DFT results

Calculations on polar orthorhombic Hf₀.₅Zr₀.₅O₂ (space group 29) with cation-site Bi at 12.5% and compensating O vacancies on 3.12% of the O sublattice (stress-free, one quasi-random Hf14Zr14Bi4O62 cell, uniform polarization reversal with the polar and spacer layers swapping roles) with PBEsol (remark: not checked against measurements) yield an activation barrier for ferroelectric switching of 29.5 meV per formula unit, a relative energy of the reversed state (initial state = 0, dopants not redistributed) of 20.6 meV per formula unit and a half of the polarisation reversal 2P_s along the c-axis of 40.4 μC/cm².

Calculations on an O atom (bonded to 1 In and 2 Zn; 3.46 Å from the defect) at an O vacancy (charge 0; the missing O was bonded to 1 Ga and 2 Zn; nearest metals Ga at 1.6 Å, Zn at 1.7 Å, Zn at 1.7 Å, Zn at 3.0 Å and Zn at 3.2 Å) in amorphous 5:1:3 indium-gallium-zinc oxide with r2SCAN (remark: such values missed their lab check; a learned potential made the glass) yield a NQCC C_Q for ¹⁷O of -1.92 MHz and an EFG tensor asymmetry of 0.47.

With HSE06, we obtain for a Zr atom (bonded to 6 O at 2.06 to 2.33 Å; 2.3 Å from the defect's centre; 0.9 Å into the orthorhombic Hf0.5Zr0.5O2 from the interface) at an O vacancy (charge -2; 0.3 Å into the orthorhombic Hf0.5Zr0.5O2 from the interface) in a stack of (100)-oriented orthorhombic Hf₀.₅Zr₀.₅O₂ on amorphous SiO₂ (remark: one small model of the interface; the alloy is an ordered stand-in) a ground-state Zr partial charge from intrinsic atomic orbitals of 1.46 e.

With PBEsol ΔSCF on r²SCAN+rVV10 geometries, we obtain for an O atom (in O4Ru; bonded to Ru, and to 2 Mo of the surface) of reacted RuO4 (split into O3Ru (on Mo) and O (on Mo)) on Mo(110)-(2×1) with 0.5 ML of O in threefold hollow sites (coverage 0.89 per nm²) (remark: not checked against measurements; other products may be lower) an O 1s core-electron binding energy shift (ΔCEBE) relative to O bound to Ru in an isolated RuO₄ molecule once the adsorbate-free substrate's work function is added of -3.82 eV.